First-principles data

Calculations on aluminum on the carbon site (Al_C) in 3C-silicon carbide in #216 (charge state +1, 2 unpaired electrons, free-carrier scattering neglected) with HSE06 (partly with r²SCAN force constants) + T-matrix and Boltzmann transport (remark: the same calculation in r2SCAN missed its lab check on dopants that give free carriers; the defect's scattering is probably a little low; leaves out scattering by the defect's spin or reorientation; may not be converged in the phonon mesh; rough, as its electronic state depends on the k-points) yield a lattice thermal conductivity at 300 K for a defect concentration of 1 × 10¹⁷ cm⁻³ of 536 W/(m·K), a lattice thermal conductivity κ_L (300 K, 1e18 defects/cm³) of 503 W/(m·K), a phonon thermal conductivity at 300 K and a defect density of 1 × 10¹⁹ cm⁻³ of 375 W/(m·K) and a κ_latt(300 K) at a defect concentration of 1×10²⁰ cm⁻³ of 193 W/(m·K).